Simulation summary

| crystal | system | functional | Z*(Ta), mean [e] | Z*(Hf), mean [e] | Z*(Zr), mean [e] | Z*(Mg), mean [e] | Z*(O), mean [e] |
|---|---|---|---|---|---|---|---|
| Mg-Ta co-doped m-Hf0.5Zr0.5O2 (P21/c), 3.12 cat% Mg and 6.25 cat% Ta | stress-free, one quasi-random Zr15Hf14Ta2MgO64 cell | r²SCAN+rVV10 | 6.22 | 5.19 | 5.26 | 2.40 | -2.60 |